We ran rev-vdW-DF2 on a layer of atomic O on the Al-terminated θ-CuAl2(001) surface (9.6 O atoms per nm²) (remark: this method missed its lab check on pure metals; the layer reconstructs the surface, and other reconstructions may be lower) and found that its mean adsorption energy per O atom (O taken from gaseous H2O minus H2, negative if exothermic) is -2.16 eV.

We ran BEEF-vdW on rescaled rev-vdW-DF2 geometries on a layer of atomic O on the Al-terminated Al3Ta(110) surface (10.0 O atoms per nm²) (remark: the same calculation in rev-vdW-DF2 missed its lab check on pure metals; metastable, as a structure with one of the layer's atoms under the surface lies lower) and found that its mean adsorption energy per O atom (O taken from gaseous H2O minus H2, negative if exothermic) is -1.52 eV.